| Formula | Space group | System | Theory | Formation enthalpy [eV per atom] | experiment |
|---|---|---|---|---|---|
| chalcopyrite GaAgSe2 | I-42d | - | DFT (r2SCAN) | -0.54 | formation enthalpy = -239.4 kJ/mol (298 K, EMF) |
| MgTi2O4 | Fd-3m | no spin | DFT (r2SCAN) | -3.08 | - |
| triclinic Ni6O7 | P-1 | - | DFT (r2SCAN) | -1.10 | - |
| tetragonal YAsS | P4/nmm | - | r2SCAN+rVV10 | -1.82 | - |
| cubic Co10FeB3 | Fm-3m | - | DFT (r2SCAN) | -0.08 | - |
| cubic Co4MnMg | F-43m | - | DFT (r2SCAN) | -0.04 | - |
| Mn3O4 | I41/amd | - | r2SCAN+U | -2.06 | formation enthalpy = -1387 kJ/mol, or -2.054 eV/atom (298 K) |
| LiPbCl3 | R3c | - | r2SCAN+rVV10 | -1.69 | - |
| hexagonal Ca3AsP2 | P-62m | - | DFT (r2SCAN) | -1.27 | - |
| hexagonal Ru3Sc5 | P63/mcm | - | DFT (PBEsol) | -0.41 | - |
| trigonal S | P3221 | - | r2SCAN+rVV10 | 0.02 | S (monoclinic, P21/c): formation enthalpy = 0.071 kcal/mol, or 0.00308 eV/atom (298.15 K) |
| tetragonal SnZnCuAgTe4 | I-4 | - | DFT (r2SCAN) | -0.27 | - |
| cubic In8As7P | F-43m | - | hybrid DFT (HSE06) | -0.34 | - |
| Ca3Al2Ge2 | Immm | - | DFT (r2SCAN) | -0.61 | - |
| trigonal Hg3Te2S | P3m1 | - | r2SCAN+rVV10 | -0.14 | - |
| orthorhombic SiTe | Cmc21 | - | DFT (r2SCAN) | -0.03 | - |
| Ag2PO3F | C2/c | - | DFT (r2SCAN) | -1.59 | - |
| NaMgAs | F-43m | - | DFT (r2SCAN) | -0.71 | - |
| monoclinic TlRbGeS3 | C2/m | - | r2SCAN+rVV10 | -0.82 | - |
| tetragonal MnCu4Se4 | I-42m | - | DFT (r2SCAN) | -0.35 | - |
| Ta5Mo11 | P4/mmm | - | DFT (r2SCAN) | -0.17 | - |
| FeCo4Ni4 | P-3m1 | - | DFT (r2SCAN) | 0.00 | - |
| orthorhombic BaOCNI | Pnma | - | DFT (r2SCAN) | -1.54 | - |
| CoTa3S6 | P6322 | - | DFT (r2SCAN) | -1.16 | - |